DFT results

sodium praseodymium tin selenide (NaPrSnSe$_3$) [P3m1] by r²SCAN+rVV10 -> density 5.19 g/cm³, energy above competing phases 40 meV/atom
intermetallic CaAu$_5$ [F-43m] by r2SCAN -> density 14.38 g/cm³, energy above competing phases 2 meV/atom, cohesive energy 3.62 eV/atom, states at Fermi level 0.27 per eV per atom
intermetallic HfCu$_3$ [Pmmn] by r2SCAN -> density 11.05 g/cm³, energy above competing phases 35 meV/atom, cohesive energy 4.65 eV/atom, states at Fermi level 0.49 per eV per atom
Zn$_8$Si$_{18}$O$_{41}$(BO$_3$)$_2$ [C2] by r2SCAN -> density 2.88 g/cm³, energy above competing phases 32 meV/atom
Hg$_3$Te$_2$I$_2$ [C2] by r²SCAN+rVV10 -> density 7.12 g/cm³, energy above competing phases 40 meV/atom, cohesive energy 1.67 eV/atom; vs experiment: Hg3Te2I2 (phase not stated): density 7.08 g/cm³ (powder)
titanium tin chloride (TiSnCl$_6$) [R3] by r²SCAN+rVV10 -> density 3.15 g/cm³, energy above competing phases 40 meV/atom, cohesive energy 3.63 eV/atom
barium magnesium bismuth fluoride (Ba$_2$MgBi$_2$F$_2$) [P4/nmm] by r²SCAN+rVV10 -> density 6.40 g/cm³, energy above competing phases 47 meV/atom, cohesive energy 4.13 eV/atom, states at Fermi level 0.11 per eV per atom
Pd2TiO6 [P42/mnm] by r2SCAN -> density 6.23 g/cm³, energy above competing phases 26 meV/atom, cohesive energy 4.71 eV/atom
Bi(IO$_3$)(SeO$_4$) [P2$_1$/c] by r²SCAN+rVV10 -> density 6.48 g/cm³, energy above competing phases -17 meV/atom, cohesive energy 3.47 eV/atom
LiSiB [F-43m] by r2SCAN -> density 2.45 g/cm³, energy above competing phases 38 meV/atom, cohesive energy 4.32 eV/atom
α-GeS by optB86b-vdW -> density 4.11 g/cm³, energy above competing phases 22 meV/atom; vs experiment: density 4.2 g/cm³ (orthorhombic, B16 type)
LaNiH4 [Cmcm] by r2SCAN -> density 5.87 g/cm³, energy above competing phases -11 meV/atom, cohesive energy 3.54 eV/atom, states at Fermi level 0.17 per eV per atom